## rutile TiO2 (space group P42/mnm), +1.5% shear strain between [001] and [100]
GGA-PBEsol results
remark: doubtful
static k value: 529.2
experiment: unstrained TiO2 (rutile, P42/mnm): static permittivity = 90 (microwave substrate)

## K2TaAsO6 (space group Fm-3m, #225)
MACE-MPA-0 (machine-learned potential) results
V/N: 11.9 Å^3/atom